First-principles data

At the r2SCAN with a full core hole level, an O atom (neighbours Ga at 1.81 Å (which has 4 O), Ga at 1.88 Å (5 O), In at 2.14 Å (6 O)) in a-InGaO (In:Ga = 1:2) (defect-free, quenched sample 6, 1 eV broadening, energy scale calibrated to ZnO's measured peak) (remark: not checked against measurements; a learned potential made the glass) shows a peak cross-section of the O K-edge absorption (1st of 3 peaks) of 1.25 Mb, a peak cross-section of the O K-edge absorption (2nd of 3 peaks) of 0.65 Mb and a peak cross-section of the O K-edge absorption (3rd of 3 peaks) of 0.78 Mb.

At the r2SCAN with half a core hole level, an O atom (neighbours Ga at 1.91 Å (which has 4 O), Ga at 1.92 Å (4 O), Ga at 1.98 Å (4 O); 2.19 Å from the defect) at an O vacancy (charge +2; the missing O was bonded to 3 Ga; nearest metals Ga at 1.8 Å, Ga at 1.8 Å, Ga at 2.3 Å, Zn at 3.3 Å and Zn at 3.4 Å) in a-GaZnO (Ga:Zn = 1:1) (1 eV broadening, energy scale calibrated to ZnO's measured peak) (remark: not checked against measurements; a learned potential made the glass; includes a lasting rearrangement of the glass) shows a peak cross-section of the O K-edge absorption (1st of 2 peaks) of 1.06 Mb and a peak cross-section of the O K-edge absorption (2nd of 2 peaks) of 1.31 Mb.

At the r2SCAN with a full core hole level, an O atom (of a hydroxyl; neighbours Ga at 1.88 Å (which has 4 O), Zn at 1.98 Å (4 O), Zn at 2.24 Å (5 O); H at 1.003 Å; 1.0 Å from the defect) at interstitial H (charge +1; as a hydroxyl; nearest metals Ga at 2.4 Å, Zn at 2.5 Å, Zn at 2.5 Å, Zn at 2.6 Å and Zn at 2.8 Å) in a-GaZnO (Ga:Zn = 1:2) (1 eV broadening, energy scale calibrated to ZnO's measured peak) (remark: not checked against measurements; a learned potential made the glass; includes a lasting rearrangement of the glass) shows a peak cross-section of the O K-edge absorption (1st of 2 peaks) of 1.12 Mb and a peak cross-section of the O K-edge absorption (2nd of 2 peaks) of 1.84 Mb.

According to r2SCAN with half a core hole, an O atom (neighbours Zn at 1.99 Å (which has 4 O), Zn at 2.07 Å (3 O), In at 2.11 Å (5 O), In at 2.22 Å (6 O); 3.22 Å from the defect) at an O vacancy (charge 0; the missing O was bonded to 4 Zn; nearest metals Zn at 1.6 Å, Zn at 1.7 Å, Zn at 1.8 Å, Zn at 1.8 Å and Ga at 3.5 Å) in amorphous In-Ga-Zn-O (In:Ga:Zn = 1:1:4) (1 eV broadening, energy scale calibrated to ZnO's measured peak) (remark: not checked against measurements; a learned potential made the glass) has a peak cross-section of the O K-edge absorption (1st of 4 peaks) of 0.95 Mb, a peak cross-section of the O K-edge absorption (2nd of 4 peaks) of 0.88 Mb, a peak cross-section of the O K-edge absorption (3rd of 4 peaks) of 0.86 Mb and a peak cross-section of the O K-edge absorption (4th of 4 peaks) of 0.66 Mb.

At the r2SCAN with half a core hole level, an O atom (neighbours Ga at 1.81 Å (which has 4 O), Ga at 1.96 Å (5 O), Ga at 2.00 Å (5 O)) in a-GaZnO (Ga:Zn = 5:1) (defect-free, quenched sample 6, 1 eV broadening, energy scale calibrated to ZnO's measured peak) (remark: not checked against measurements; a learned potential made the glass) shows a peak cross-section of the O K-edge absorption (1st of 2 peaks) of 1.43 Mb and a peak cross-section of the O K-edge absorption (2nd of 2 peaks) of 0.92 Mb.

According to r2SCAN with a full core hole, an O atom (neighbours In at 2.03 Å (which has 7 O), In at 2.07 Å (6 O), In at 2.07 Å (6 O)) in amorphous In-Ga-Zn-O (In:Ga:Zn = 3:2:1) (defect-free, quenched sample 4, 1 eV broadening, energy scale calibrated to ZnO's measured peak) (remark: not checked against measurements; a learned potential made the glass) has a peak cross-section of the O K-edge absorption (1st of 3 peaks) of 0.99 Mb, a peak cross-section of the O K-edge absorption (2nd of 3 peaks) of 0.92 Mb and a peak cross-section of the O K-edge absorption (3rd of 3 peaks) of 0.37 Mb.

At the LAK with a full core hole on r2SCAN geometries level, an O atom (neighbours Zn at 1.92 Å (which has 4 O), In at 2.06 Å (5 O), In at 2.18 Å (5 O), In at 2.59 Å (4 O); 3.6 Å from the defect) at an O vacancy (charge 0; the missing O was bonded to 2 In, 1 Ga and 1 Zn; nearest metals In at 1.7 Å, In at 1.9 Å, Zn at 2.6 Å, Ga at 3.2 Å and Ga at 3.3 Å) in amorphous In-Ga-Zn oxide (In:Ga:Zn = 5:1:3) (1 eV broadening, energy scale calibrated to ZnO's measured peak) (remark: not checked against measurements; a learned potential made the glass) shows a peak cross-section of the O K-edge absorption (1st of 4 peaks) of 0.83 Mb, a peak cross-section of the O K-edge absorption (2nd of 4 peaks) of 0.61 Mb, a peak cross-section of the O K-edge absorption (3rd of 4 peaks) of 0.66 Mb and a peak cross-section of the O K-edge absorption (4th of 4 peaks) of 0.36 Mb.

At the r2SCAN with half a core hole level, an O atom (neighbours Ga at 1.82 Å (which has 4 O), In at 2.10 Å (5 O), In at 2.17 Å (6 O)) in amorphous In-Ga-Zn-O (In:Ga:Zn = 2:1:1) (defect-free, quenched sample 5, 1 eV broadening, energy scale calibrated to ZnO's measured peak) (remark: not checked against measurements; a learned potential made the glass) shows a peak cross-section of the O K-edge absorption (1st of 2 peaks) of 1.23 Mb and a peak cross-section of the O K-edge absorption (2nd of 2 peaks) of 1.11 Mb.

According to r2SCAN with half a core hole, an O atom (neighbours In at 2.10 Å (which has 4 O), In at 2.17 Å (5 O), In at 2.24 Å (6 O), In at 2.41 Å (5 O); 2.57 Å from the defect) at an O vacancy (charge +2; the missing O was bonded to 3 In; nearest metals In at 2.2 Å, In at 2.4 Å, In at 2.6 Å, In at 3.0 Å and In at 3.4 Å) in a-In2O3 (1 eV broadening, energy scale calibrated to ZnO's measured peak) (remark: not checked against measurements; a learned potential made the glass) has a peak cross-section of the O K-edge absorption (the only peak) of 1.28 Mb.

According to r2SCAN with half a core hole, an O atom (neighbours Ga at 1.84 Å (which has 4 O), Zn at 1.94 Å (4 O), Zn at 2.08 Å (5 O), Zn at 2.32 Å (5 O)) in a-GaZnO (Ga:Zn = 1:5) (defect-free, quenched sample 3, 1 eV broadening, energy scale calibrated to ZnO's measured peak) (remark: not checked against measurements; a learned potential made the glass) has a peak cross-section of the O K-edge absorption (1st of 2 peaks) of 1.00 Mb and a peak cross-section of the O K-edge absorption (2nd of 2 peaks) of 1.15 Mb.

At the LAK with a full core hole on r2SCAN geometries level, an O atom (neighbours In at 2.07 Å (which has 5 O), In at 2.10 Å (6 O), In at 2.20 Å (6 O)) in amorphous In-Zn oxide (In:Zn = 5:1) (defect-free, quenched sample 2, rearranged to a lower form, 1 eV broadening, energy scale calibrated to ZnO's measured peak) (remark: not checked against measurements; a learned potential made the glass) shows a peak cross-section of the O K-edge absorption (1st of 4 peaks) of 0.86 Mb, a peak cross-section of the O K-edge absorption (2nd of 4 peaks) of 0.74 Mb, a peak cross-section of the O K-edge absorption (3rd of 4 peaks) of 0.77 Mb and a peak cross-section of the O K-edge absorption (4th of 4 peaks) of 0.43 Mb.

According to r2SCAN with half a core hole, an O atom (of a hydroxyl; neighbours Ga at 1.86 Å (which has 5 O), In at 2.24 Å (6 O); H at 0.996 Å; 1.0 Å from the defect) at interstitial H (charge +1; as a hydroxyl; nearest metals Ga at 2.4 Å, In at 2.6 Å, In at 2.8 Å, In at 2.9 Å and Zn at 3.2 Å) in amorphous In-Ga-Zn oxide (In:Ga:Zn = 10:1:1) (1 eV broadening, energy scale calibrated to ZnO's measured peak) (remark: not checked against measurements; a learned potential made the glass; includes a lasting rearrangement of the glass) has a peak cross-section of the O K-edge absorption (1st of 2 peaks) of 0.84 Mb and a peak cross-section of the O K-edge absorption (2nd of 2 peaks) of 1.48 Mb.

According to r2SCAN with half a core hole, an O atom (neighbours Zn at 1.83 Å (which has 3 O), In at 2.15 Å (6 O), In at 2.20 Å (6 O)) in InGaZnO4 in a low-density amorphous state at 4.75 g/cm³ (defect-free, quenched sample 8, 1 eV broadening, energy scale calibrated to ZnO's measured peak) (remark: not checked against measurements; a learned potential made the glass) has a peak cross-section of the O K-edge absorption (1st of 4 peaks) of 1.06 Mb, a peak cross-section of the O K-edge absorption (2nd of 4 peaks) of 0.92 Mb, a peak cross-section of the O K-edge absorption (3rd of 4 peaks) of 0.63 Mb and a peak cross-section of the O K-edge absorption (4th of 4 peaks) of 0.54 Mb.

According to r2SCAN with half a core hole, an O atom (of a hydroxyl; neighbours Ga at 2.01 Å (which has 5 O), Zn at 2.14 Å (4 O), In at 2.33 Å (6 O); H at 0.985 Å; 0.98 Å from the defect) at interstitial H (charge +1; as a hydroxyl; nearest metals Ga at 2.5 Å, Zn at 2.7 Å, In at 2.8 Å, Ga at 3.4 Å and Ga at 3.4 Å) in amorphous In-Ga-Zn-O (In:Ga:Zn = 1:3:2) (1 eV broadening, energy scale calibrated to ZnO's measured peak) (remark: not checked against measurements; a learned potential made the glass) has a peak cross-section of the O K-edge absorption (1st of 3 peaks) of 1.13 Mb, a peak cross-section of the O K-edge absorption (2nd of 3 peaks) of 1.35 Mb and a peak cross-section of the O K-edge absorption (3rd of 3 peaks) of 0.50 Mb.

According to LAK with a full core hole on r2SCAN geometries, an O atom (neighbours Zn at 1.95 Å (which has 4 O), Zn at 2.03 Å (4 O), Zn at 2.06 Å (4 O), In at 2.18 Å (6 O)) in a-InZnO (In:Zn = 1:2) (defect-free, quenched sample 6, 1 eV broadening, energy scale calibrated to ZnO's measured peak) (remark: not checked against measurements; a learned potential made the glass) has a peak cross-section of the O K-edge absorption (1st of 3 peaks) of 1.21 Mb, a peak cross-section of the O K-edge absorption (2nd of 3 peaks) of 0.82 Mb and a peak cross-section of the O K-edge absorption (3rd of 3 peaks) of 0.36 Mb.

At the LAK with a full core hole on r2SCAN geometries level, the mean spectrum of 64 random O atoms in amorphous In-Ga-Zn-O (In:Ga:Zn = 1:3:6) (defect-free, 1 eV broadening, energy scale calibrated to ZnO's measured peak) (remark: not checked against measurements; a learned potential made the glass) shows a peak cross-section of the O K-edge absorption (the only peak) of 0.96 Mb.

According to LAK with a full core hole on r2SCAN geometries, an O atom (neighbours In at 2.23 Å (which has 6 O), In at 2.23 Å (6 O), In at 2.23 Å (6 O)) in amorphous In-Ga-Zn-O (In:Ga:Zn = 4:1:1) (defect-free, quenched sample 7, 1 eV broadening, energy scale calibrated to ZnO's measured peak) (remark: not checked against measurements; a learned potential made the glass) has a peak cross-section of the O K-edge absorption (1st of 3 peaks) of 0.93 Mb, a peak cross-section of the O K-edge absorption (2nd of 3 peaks) of 0.82 Mb and a peak cross-section of the O K-edge absorption (3rd of 3 peaks) of 0.66 Mb.

At the LAK with a full core hole on r2SCAN geometries level, an O atom (neighbours Ga at 1.91 Å (which has 3 O), In at 2.09 Å (6 O), In at 2.10 Å (6 O); 3.18 Å from the defect) at an O vacancy (charge 0; the missing O was bonded to 1 In and 2 Ga; nearest metals Ga at 1.5 Å, Ga at 1.8 Å, In at 2.9 Å, In at 2.9 Å and Zn at 3.2 Å) in amorphous In-Ga-Zn-O (In:Ga:Zn = 1:2:1) (1 eV broadening, energy scale calibrated to ZnO's measured peak) (remark: not checked against measurements; a learned potential made the glass) shows a peak cross-section of the O K-edge absorption (1st of 2 peaks) of 0.83 Mb and a peak cross-section of the O K-edge absorption (2nd of 2 peaks) of 0.75 Mb.

At the r2SCAN with a full core hole level, the mean spectrum of 8 random O atoms in amorphous In-Zn oxide (In:Zn = 1:5) (defect-free, quenched sample 1, 1 eV broadening, energy scale calibrated to ZnO's measured peak) (remark: not checked against measurements; a learned potential made the glass) shows a peak cross-section of the O K-edge absorption (the only peak) of 0.96 Mb.

At the LAK with a full core hole on r2SCAN geometries level, an O atom (neighbours Zn at 2.00 Å (which has 4 O), In at 2.12 Å (5 O), In at 2.20 Å (4 O), Zn at 2.27 Å (5 O); 2.88 Å from the defect) at an O vacancy (charge 0; the missing O was bonded to 3 In and 1 Zn; nearest metals Zn at 1.9 Å, In at 1.9 Å, In at 2.1 Å, In at 2.3 Å and Ga at 3.3 Å) in amorphous In-Ga-Zn oxide (In:Ga:Zn = 2:1:3) (1 eV broadening, energy scale calibrated to ZnO's measured peak) (remark: not checked against measurements; a learned potential made the glass) shows a peak cross-section of the O K-edge absorption (1st of 5 peaks) of 0.52 Mb, a peak cross-section of the O K-edge absorption (2nd of 5 peaks) of 0.71 Mb, a peak cross-section of the O K-edge absorption (3rd of 5 peaks) of 0.86 Mb, a peak cross-section of the O K-edge absorption (4th of 5 peaks) of 0.78 Mb and a peak cross-section of the O K-edge absorption (5th of 5 peaks) of 0.32 Mb.

According to r2SCAN with a full core hole, an O atom (neighbours Ga at 1.81 Å (which has 5 O), Ga at 1.83 Å (5 O), In at 2.09 Å (6 O)) in amorphous In-Ga-Zn-O (In:Ga:Zn = 2:3:1) (defect-free, quenched sample 6, 1 eV broadening, energy scale calibrated to ZnO's measured peak) (remark: not checked against measurements; a learned potential made the glass) has a peak cross-section of the O K-edge absorption (1st of 3 peaks) of 0.83 Mb, a peak cross-section of the O K-edge absorption (2nd of 3 peaks) of 0.88 Mb and a peak cross-section of the O K-edge absorption (3rd of 3 peaks) of 0.78 Mb.

At the LAK with a full core hole on r2SCAN geometries level, an O atom (neighbours Ga at 2.03 Å (which has 6 O), In at 2.06 Å (6 O), In at 2.14 Å (6 O), In at 2.65 Å (6 O)) in amorphous In-Ga oxide (In:Ga = 2:1) (defect-free, quenched sample 3, 1 eV broadening, energy scale calibrated to ZnO's measured peak) (remark: not checked against measurements; a learned potential made the glass) shows a peak cross-section of the O K-edge absorption (1st of 3 peaks) of 0.70 Mb, a peak cross-section of the O K-edge absorption (2nd of 3 peaks) of 0.81 Mb and a peak cross-section of the O K-edge absorption (3rd of 3 peaks) of 0.97 Mb.

According to r2SCAN with a full core hole, an O atom (neighbours In at 2.05 Å (which has 5 O), In at 2.09 Å (5 O), In at 2.21 Å (6 O)) in a-InZnO (In:Zn = 1:1) (defect-free, quenched sample 7, 1 eV broadening, energy scale calibrated to ZnO's measured peak) (remark: not checked against measurements; a learned potential made the glass) has a peak cross-section of the O K-edge absorption (1st of 4 peaks) of 0.80 Mb, a peak cross-section of the O K-edge absorption (2nd of 4 peaks) of 0.68 Mb, a peak cross-section of the O K-edge absorption (3rd of 4 peaks) of 0.63 Mb and a peak cross-section of the O K-edge absorption (4th of 4 peaks) of 0.42 Mb.

At the r2SCAN with half a core hole level, an O atom (of a hydroxyl; neighbours Zn at 2.02 Å (which has 4 O), Zn at 2.13 Å (5 O), In at 2.24 Å (6 O); H at 0.982 Å; 0.98 Å from the defect) at interstitial H (charge +1; as a hydroxyl; nearest metals Zn at 2.3 Å, In at 2.6 Å, In at 2.6 Å, Zn at 2.6 Å and In at 2.9 Å) in a-InZnO (In:Zn = 2:1) (1 eV broadening, energy scale calibrated to ZnO's measured peak) (remark: not checked against measurements; a learned potential made the glass) shows a peak cross-section of the O K-edge absorption (1st of 3 peaks) of 1.11 Mb, a peak cross-section of the O K-edge absorption (2nd of 3 peaks) of 1.26 Mb and a peak cross-section of the O K-edge absorption (3rd of 3 peaks) of 1.32 Mb.